O vacancy with added F near the amorphous Al2O3/amorphous InGaZn4O7 interface, at a depth of 0.7 Å in amorphous Al2O3 from interface 1 by DFT-HSE06 (remark: one site in one model) -> net spin magnetic moment in charge state +1 0.00 μB, F–Al bond length, the shortest bond of the F atom, in charge state +1 1.721 Å, IAO charge of the F atom, charge state +1 -0.59 e
S-doped puckered SnSe monolayer, S on the Se sublattice, free-standing by DFT-HSE06 (remark: such sites, shapes and spins missed their lab check) -> total magnetic moment (spin only) in charge state 0 0.0 μB, minimum S–Sn distance for defect charge 0 2.56 Å, Bader charge on S (q = 0) -1.05 e, total magnetic moment (spin only) in charge state -2 0.0 μB, minimum S–Sn distance for defect charge -2 2.52 Å, Bader charge on S (q = -2) -1.06 e